Compound; Space group; Method; Modulus of rigidity [GPa]; Modulus of elasticity in tension [GPa]
hexagonal Nb3Te4; P63/m, hexagonal; r²SCAN; 39; 97
triclinic CaGdTh(PO4)3; P1, triclinic; r²SCAN; 59; 152
ternary skutterudite Ge3Ir2S3; -; r2SCAN+rVV10; 88; 219
cubic Ba4GeP4; P-43n, cubic; r2SCAN+rVV10; 23; 59
ZrRh; Pm-3m; r²SCAN; 24; 70
monoclinic Lu8Y7MoO18(O2)7; Cm, monoclinic; r²SCAN; 53; 143
triclinic Cu2VO3(AsO4); P-1, triclinic; r2SCAN+U+rVV10; 33; 83
rhombohedral Mg3Ir2In2; R-3m, rhombohedral; r²SCAN; 28; 77
orthorhombic Ta4NbRh; Cmmm, orthorhombic; r²SCAN; 90; 237
triclinic FeZr7O16; P1, triclinic; r²SCAN; 90; 232
tetragonal LiTiO2; I41/amd, tetragonal; r²SCAN; 126; 304
triclinic Cu20O8(NO4)(AsO4)7; P1, triclinic; r2SCAN+U; 42; 109
tetragonal Li2ZnF4; P4122, tetragonal; r²SCAN; 30; 78
monoclinic MgIrO4; P21/c, monoclinic; GGA-PBEsol; 68; 181
tetragonal LiNdS2; I41/amd, tetragonal; r2SCAN+rVV10; 33; 83
hexagonal K6CdTe4; P63mc, hexagonal; r2SCAN+rVV10; 7; 18
B82-Zr2Al; P63/mmc, hexagonal; r2SCAN+rVV10; 60; 153
cubic Ti7VN8; Fm-3m, cubic; r²SCAN; 202; 491
tetragonal Cu2ZnO4; I41/amd, tetragonal; r²SCAN; 40; 105
orthorhombic Ti6SiC4; Cmcm, orthorhombic; r²SCAN; 149; 360
monoclinic Y5ZrN4; C2/m, monoclinic; r²SCAN; 78; 192
rhombohedral RbUI6; R-3, rhombohedral; r2SCAN+rVV10; 5; 12
tetragonal HfPt5Si; P4/mmm, tetragonal; r²SCAN; 93; 247
Sr6GeO8; Fm-3m; r²SCAN; 59; 146
orthorhombic Ca4CuGa3; Pmm2, orthorhombic; r2SCAN+rVV10; 23; 57
hexagonal InAlO3; P63/mmc, hexagonal; r2SCAN+rVV10; 99; 257
orthorhombic BaSeF; Cmce, orthorhombic; r²SCAN; 20; 52
Sr7Pb3N2; Cmmm; r²SCAN; 30; 71
cubic CeAu2In; Fm-3m, cubic; r²SCAN; 17; 48
CuAu-I In0.5Al0.5As; -; r²SCAN; 36; 91
cubic Sc2Ir6B; Fm-3m, cubic; r²SCAN; 143; 363
orthorhombic Y3Cu2Ga3; Cmcm, orthorhombic; r²SCAN; 49; 123